Computed values

oxygen vacancy near the a-SiO2/a-InGaZnO4 interface (model 2), at a depth of 2.9 Å in amorphous SiO2 from interface 1, 2-fold coordinated by Si | HSE06 (remark: one site in one model; includes a wider rearrangement of the stack; the carrier is trapped on other atoms nearby; not converged with the cell's size; this method missed its lab check) | Fermi level above the amorphous InGaZnO4 VBM at which charge states +2 and 0 have equal formation energy 2.11 eV | thermodynamic transition level (+2/0), energy below the conduction band minimum of amorphous InGaZnO4 0.51 eV | Fermi level above the amorphous SiO2 VBM at which charge states +2 and 0 have equal formation energy 3.42 eV | thermodynamic transition level (+2/0), energy below the conduction band minimum of amorphous SiO2 4.05 eV